Calculated properties

compound, space group, case, theory, remark, result, lab value
2H-tin(IV) sulfide, -, "tin-site germanium, 1 in every 9 substituted", r²SCAN+D3(BJ), -, substitution energy E_sub 0.93 eV, -
Ga2TiZr2, #12, "titanium-site molybdenum, 1 in every 7 substituted", N12, doubtful: it includes the strain energy of another functional's geometry, substitution energy E_sub 0.34 eV, -
RuPdAs, F-43m, "(110) surface, 6.1 Å film", DFT (r2SCAN), -, work function Φ 4.84 eV, -
Ga4N3P, -, "film, in (11-20) orientation,, around 8 Å in thickness, indices relative to the ordered structure's axes, outermost P exchanged for As", DFT-PBEsol, -, CBM depth below vacuum 4.37 eV, -
FrLuS2, #194, "(11-20)-oriented surface, 6.0 Å slab", hybrid DFT (HSE06), -, ionization potential 4.23 eV, -
InMgPt, -, "film, in (110) orientation,, ~11 Å thick", WC, -, work function Φ 4.09 eV, -
SbTeSe, C2/m, -, DFT (r2SCAN), -, closest atom–atom distance 2.559 Å, -
TiMo2NbS8, Imm2, "neutral Mo vacancy, 24-atom cell", PBEsol+DMFT, -, highest long-lived on-site d-electron moment in the paramagnetic (PM) phase 0.283 Bohr magnetons; largest unscreened (instantaneous) d-shell local moment 1.756 Bohr magnetons, -
AgCs2F4, #139, "(001)-oriented surface, 14.4 Å slab", DFT (LDA), -, electronic density of states near the Fermi level (within about 0.2 eV) 0.411 states/eV per atom, -
Au2BaGaMg, #119, -, PET-MAD-S 1.6 (machine-learned potential), doubtful: it relaxed to a cell whose proportions differ from the given one's by over 8%, average volume per atom 23.8 Å³/atom, -
sodium hexatitanate, #12, "neutral titanium on the sodium site, 42-atom supercell, elemental reference states", SevenNet-0 (machine-learned potential), -, ΔEf 1.38 eV, -
B2S4Sr, #9, "sulfur-site bismuth (site 2 of 4), 1 in every 24 substituted", MVS, -, net spin magnetization integrated over the cell 1.015 Bohr magnetons; largest atomic spin magnetic moment 0.432 Bohr magnetons, -
Zr2Ni2In, Cmmm, "(110) surface, 3.8 Å film", r²SCAN+rVV10, -, computed energy band gap 0.00 eV, -
AcCFN2, #11, "(010)-oriented surface, 8.2 Å slab", DFT-PBEsol, -, specific surface energy 0.67 J m⁻², -
Br4Cl2TeTl2, #12, "(001)-oriented surface, 12.1 Å slab", mTASK, -, CBM depth below vacuum 3.30 eV, -
AuBaS3Sc, #63, "gold-site silver, 1 in every 6 substituted", DFT (r2SCAN), -, lattice parameter along the a axis 3.994 Å; b lattice parameter 13.65 Å; lattice parameter c 10.08 Å; ⟨d⟩ from the doped site to its 4 NNs 2.480 Å; change in average atomic volume 0.093 %, -
Au3Co4CuNi2Pt6, #1, -, EAM (force field), -, transverse elastic wave velocity in the polycrystal 1.657 km/s; Debye temperature (elastic) 234.7 K, -
MgZrPd2, Fm-3m, "(110) surface, 6.9 Å film", rVV10, doubtful, electronic density of states near the Fermi level (within about 0.2 eV) 0.771 states/eV per atom, -
cadmium germanium nitride, #122, "cadmium-site zinc, 1 in every 10 substituted", hybrid DFT (HSE06), doubtful: it includes the strain energy of another functional's geometry, substitution energy E_sub -0.73 eV, -
Ge2HfTaV2, #99, "hafnium-site scandium, 1 in every 4 substituted", DFT-PBEsol, -, substitution energy E_sub -0.10 eV, -
B-type scandia, #12, -, DD-PBE0, -, computed largest spacing between adjacent energy levels near the Fermi level 5.649 eV; computed energy of the lowest unoccupied state relative to the highest occupied state 5.649 eV, Sc2O3 (Ia-3): band gap = 5.7 eV
CuRhSnTi, #216, "neutral titanium on the copper site, 32-atom supercell", DFT-PBEsol, "doubtful: the moment doesn't fit the electron count, so bands are partly filled on this k-mesh", net spin magnetization integrated over the cell 1.716 Bohr magnetons; largest atomic spin magnetic moment 0.946 Bohr magnetons, -
CsCl-type iron monosilicide, -, "(110)-oriented surface, 5.8 Å slab", DFT-PBEsol, -, specific surface energy 2.15 J m⁻², -
YNi2Al3, P6/mmm, "neutral Al vacancy (site 1 of 2), 36-atom cell, from the pure elements", r²SCAN+SOC, -, ΔEf 3.05 eV, -